GaAlIn4N6 (space group Pm), +2% [100] uniaxial strain by GFN1-xTB (tight binding) (remark: without LO-TO splitting) -> highest-frequency Γ mode without LO–TO splitting 480 1/cm
VTi2C2Si (space group P-6m2) by r2SCAN+D3(BJ)-ATM -> DOS near EF (about ±0.4 eV) 0.395 states/eV per atom
NiPt2CoFe2 (space group P4mm) by r²SCAN -> average volume per atom 12.9 Å3/atom
Ga3Al2P5 (space group I-4m2) by GGA-PBEsol -> lowest optical-branch frequency at the BZ center (negative for an imaginary mode) 73.88 1/cm, direction-averaged lattice contribution to the thermal conductivity at 300 K 39.89 W/(m·K), in-plane (⊥ c) lattice thermal conductivity at 300 K 46.33 W/(m·K), lattice thermal conductivity (κxx + κyy + κzz)/3 at 300 K with one isotope per element 40.84 W/(m·K)